orthorhombic AuCaLaSi3 (Amm2, #38) by rSCAN (remark: doubtful) -> density of states within about 0.4 eV of the Fermi level 0.356 states/eV per atom
orthorhombic FeH2MnO4 (Pmc2_1, #26), uniaxial strain ε = -0.5% along [010] by DFT-PBEsol -> density of states within about 0.4 eV of the Fermi level 0.401 states/eV per atom, spin polarisation near the Fermi level -52.00 %, largest spin moment on one atom 3.478 μB, energy relative to the unstrained cell 0.158 meV/atom, uniaxial stress, positive in tension -0.762 GPa
tetragonal ordered W0.5Mo0.5Ge0.25Si1.75 (P4mm, #99), (001) in-plane biaxial strain of +2.4% by revTPSS -> density of states within about 0.4 eV of the Fermi level 0.117 states/eV per atom
trigonal SSe7SnW3 (P3m1, #156), (0001) in-plane biaxial strain of -1.6% by GFN1-xTB (tight binding) (remark: doubtful: it relaxed to a cell whose proportions differ from the given one's by over 8%) -> density of states within about 0.4 eV of the Fermi level 0.209 states/eV per atom, energy relative to the unstrained cell 4.458 meV/atom, mean in-plane stress, positive in tension -0.705 GPa